Simulation summary

Hg6Sn2Se7Te (Pm) was studied in DFT (LDA), where its formation enthalpy equals -0.23 eV/atom.
trigonal ZrSrI2 (P-3m1, no. 164) was studied in DFT-PBEsol, where its formation enthalpy equals -0.80 eV/atom.
Within SevenNet-0+D3(BJ) (machine-learned potential), orthorhombic TiHfMgSrO6 (Pmm2, no. 25) is found to have a formation enthalpy of -3.12 eV/atom.
rhombohedral MnCdIn2Cl6 (R3, no. 146) was studied in DFT-PBE (remark: doubtful: it includes the strain energy of another functional's geometry), where its formation enthalpy equals -0.99 eV/atom.
tetragonal SnPbCs2Cl6 (P4/mmm, no. 123) was studied in DFT-PBEsol, where its formation enthalpy equals -1.51 eV/atom.
Within SevenNet-l3i5 (machine-learned potential), rhombohedral Al2Cu2Pt (R3m, no. 160) is found to have a formation enthalpy of -0.32 eV/atom.
rhombohedral Al3LuO6 (R3, no. 146) was studied in DFT-PBEsol, where its formation enthalpy equals -3.25 eV/atom.
Within SevenNet-0 (machine-learned potential), tetragonal Al4AgMn (I4/mmm, no. 139) is found to have a formation enthalpy of -0.06 eV/atom.
orthorhombic Al3Ni5 (Cmmm, no. 65) was studied in DFT-PBEsol, where its formation enthalpy equals -0.58 eV/atom.
trigonal SnPbAg2S5 (P3m1, no. 156) was studied in DFT (LDA), where its formation enthalpy equals -0.27 eV/atom.
LaLuH6 (R-3m) was studied in PBE+D3(BJ) (remark: doubtful: it includes the strain energy of another functional's geometry), where its formation enthalpy equals -0.57 eV/atom.
Within r²SCAN+rVV10, monoclinic PdRuGeSi (P2_1, no. 4) (remark: doubtful: it includes the strain energy of another functional's geometry) is found to have a formation enthalpy of -0.42 eV/atom.
Within DFT-PBE, monoclinic BaBiO3 (C2/m) is found to have a formation enthalpy of -1.84 eV/atom.
orthorhombic Ta3Si5Ge8 (Pmm2, no. 25) was studied in DFT-r2SCAN (remark: doubtful: it includes the strain energy of another functional's geometry), where its formation enthalpy equals 0.47 eV/atom.
Within DFT-PBEsol, rhombohedral CoRu (R-3m, no. 166) (remark: doubtful: it includes the strain energy of another functional's geometry) is found to have a formation enthalpy of 0.21 eV/atom.
ScCuCo2S4 (P4/mmm) was studied in SevenNet-0 (machine-learned potential) (remark: doubtful: it relaxed to a cell whose proportions differ from the given one's by over 8%), where its formation enthalpy equals -0.45 eV/atom.